Simulation summary

Ca3ZrNb2N6 (space group C2/m) / r²SCAN / unscreened Drude ħω_p: 4.16 eV / lowest principal unscreened plasma frequency: 3.55 eV / lowest volume plasmon energy E_p: 13.77 eV / solar absorptivity of the opaque material: 59 % / luminous transmittance T_lum for a 10 nm thin film: 70 % / energy width ΔE of the hyperbolic window: 0.00 eV